crystal	symmetry	system	theory	result
ordered Ta<sub>0.5</sub>Nb<sub>0.5</sub>Sb<sub>2</sub>	P2/m	1:1 superlattice	GGA-PBEsol	DOS within ~0.4 eV of E<sub>F</sub> 0.227 states/eV per atom
V<sub>2</sub>CP MAX phase	-	-	GGA-PBEsol	cell volume per atom 10.8 Å^3/atom
Nb3Hg	Pm-3n	-	r²SCAN	DOS within ~0.4 eV of E<sub>F</sub> 1.228 states/eV per atom
SnCuAg<sub>2</sub>	Pm	-	GGA-PBEsol	theoretical band gap 0.00 eV
WTaN	R3m	1:1 superlattice	r2SCAN+rVV10	cell volume per atom 12.7 Å^3/atom
NiCoFe<sub>2</sub>B<sub>4</sub>	Pmc2<sub>1</sub>	2:2 superlattice	GGA-PBEsol	highest spin magnetic moment among all atomic sites 0.738 μ_B
ZrSnSe2S2	P3m1	2 + 2 superlattice	RPBE	reciprocal of the direction-averaged inverse hole effective mass 0.346 m_0
SnZrS<sub>3</sub>Se	P3m1	-	PBE+D3(BJ)	heat of formation -1.01 eV per atom
InCdCuMn	P4mm	-	GGA-PBEsol	net magnetic moment μ 0.82 μ_B/atom
ZnHgTeSe	R3m	-	GGA-PBEsol	theoretical band gap 0.00 eV
aluminium arsenide	P6<sub>3</sub>mc	-	r²SCAN	DOS within ~0.4 eV of E<sub>F</sub> 0.405 states/eV per atom
ordered Sn<sub>0.25</sub>Si<sub>0.375</sub>Ge<sub>0.375</sub>	P2<sub>1</sub>	2:2 superlattice	SevenNet-l3i5 (machine-learned potential)	bulk elastic modulus 61 GPa